Computed values

- hexagonal SrZn4O5 (#186): r²SCAN density-of-states mass of the electrons 0.26 mₑ, density-of-states mass of the holes 4.03 mₑ, electrons' least distance to the next band, among the states near their edge 0.08 eV, electron mass in the lightest direction 0.23 mₑ, electron mass in the heaviest direction 0.36 mₑ, distance from the electrons' edge to the other spin's 0.00 eV
- hexagonal Cr4ZnGaC2 (#187): r²SCAN+rVV10 bulk modulus 164 GPa
- orthorhombic Y2Zr3Ge4 (#62): r²SCAN volume 21.1 Å³ per atom
- cubic Be32Se31Br (#215): r²SCAN net magnetic moment 0.00 μB per atom